[r²SCAN+rVV10] AlTiSe3 [P2_1/m, no. 11]: crystallographic density Dx = 4.51 g/cm3, E_hull (compound itself excluded from the hull) = 8 meV per atom, cohesive energy per atom = 4.53 eV per atom, electronic density of states at the Fermi level N(EF) = 0.22 per eV per atom
[r²SCAN] NiTi2V2N3 [P2_1/m, no. 11]: formation energy = -1.35 eV per atom
[r²SCAN] MnCoAl(310) surface [P4_2/mnm, no. 136]: vacuum work function = 4.11 eV
[r²SCAN+rVV10] cubic ruthenium diselenide: net spin moment = 0.00 μB/atom
[r²SCAN] HfGeS [P4/nmm, no. 129]: bulk modulus = 133 GPa
[r²SCAN] MgV6S12 [P2_1/m, no. 11]: atomic volume = 18.5 Å³/atom
[r²SCAN+U+rVV10] Bi2NiO5 [Pbam]: crystallographic density Dx = 8.70 g/cm3, E_hull (compound itself excluded from the hull) = 112 meV per atom
[r²SCAN+rVV10] LaPtPO [P4/nmm, no. 129]: formation energy = -2.11 eV per atom
[r²SCAN] GaRuO3 [P2/c, no. 13]: formation energy = -1.49 eV per atom
[r²SCAN] NaLiCuOF2 [P1, no. 1]: maximum atomic magnetic moment μ_max = 0.62 Bohr magnetons, saturation magnetisation μ_0M_s = 0.00 T, FM stabilisation energy against the most favourable competing order = -45 meV per magnetic atom
[r²SCAN] K4V7CuAs8 [C2, no. 5]: shear modulus G = 20 GPa, elastic modulus (E) = 50 GPa
[r²SCAN+rVV10] TlAg2IO6(01-15) surface [R-3, no. 148]: surface energy γ = 0.95 J m⁻²